Computed values

## Al3V2 (P4/m)
PET-MAD-S 1.6 (machine-learned potential) results
elastic constant C44: 111.5 GPa
Poisson's ratio (Hill average): 0.275
longitudinal speed of sound in a polycrystal: 7.153 km/s
transverse speed of sound in a polycrystal: 3.986 km/s
elastic Debye temperature: 544.6 K

## RbCsH2S2 (Pm), (100)-plane biaxial strain: +0.75%
LAK results
calculated band gap: 3.45 eV

## Zn3La3Si2Ge (R32)
PET-OMAD-S (machine-learned potential) results
energy of formation: -0.64 eV/atom

## Ni9CoMn2 (P-3m1)
HSE06 results
calculated band gap: 0.00 eV

## BiSbSTe2 (Cm), -2% [010] uniaxial strain
PET-OMAD-S+D3(BJ) (machine-learned potential) results
lowest optical phonon at the zone centre (negative if imaginary): 29.45 cm⁻¹

## PbGe3C2 (P3m1), external pressure of 5 GPa
r2SCAN results
volume: 17.0 Å³/atom

## Nb4N5 (I4/m)
r2SCAN results
lowest optical phonon at the zone centre (negative if imaginary): 126.3 cm⁻¹

## AlB2-type ScB2, +3% [0001] uniaxial strain
PBEsol results
density of states within about 0.2 eV of the Fermi level: 0.327 states/eV per atom
mean Fermi velocity: 5.999 10⁵ m/s
energy relative to the unstrained cell: 9.726 meV/atom
uniaxial stress, positive in tension: 10.37 GPa

## ZnMg4Se5 (I-4m2)
PBEsol results
energy of formation: -1.10 eV/atom

## ScLuCsF7 (Amm2)
HSE06 results
calculated band gap: 8.29 eV

## CaCuIn5 (P4/mmm)
optPBE-vdW results
volume: 24.9 Å³/atom

## HfIr2Si2 (I4/mmm)
PBEsol results
energy of formation: -0.88 eV/atom

## VZnAgSO3 (P1)
PBEsol results
lowest optical phonon at the zone centre (negative if imaginary): 51.62 cm⁻¹

## CdBeSe2 (Pmc21)
LDA results
mean electron mass: 0.14 m_e

## Mg2SnGeAsP3 (P1)
r2SCAN results
volume: 24.1 Å³/atom

## Y3MgC (Pm-3m)
MACE-MPA-0 (machine-learned potential) results
lowest optical phonon at the zone centre (negative if imaginary): 95.12 cm⁻¹